formula & system & theory & remark & thermochemical threshold at 0 K [eV] \\
\hline
V⁻ formation from gaseous V(OH) by electron attachment with loss of neutral OH & - & CCSD(T)//ωB97X-D3(BJ) & not checked against measurements & 3.99 \\
dissociative electron attachment to gas-phase CoBr(CO)$_2$ yielding Co(CO)$_2$⁻ + Br & - & B2GP-PLYP-D3(BJ)//ωB97X-D3(BJ) & not checked against measurements; a ground state's spin is unsure & 2.92 \\
the gas-phase dissociative electron attachment e⁻ + i-C3F7OCH3 → CF3CF(O)CF3 + CH3⁻ & parent molecule: heptafluoroisopropyl methyl ether & r2SCAN-D4//ωB97X-D3(BJ) & not checked against measurements & 3.40 \\
gas-phase dissociative ionization e⁻ + ZrCl(NMe2) → Zr(NMe2)⁺ (rearranged) + Cl + 2 e⁻ & - & B2GP-PLYP-D3(BJ)//ωB97X-D3(BJ) & not checked against measurements; a ground state's spin is unsure & 10.92 \\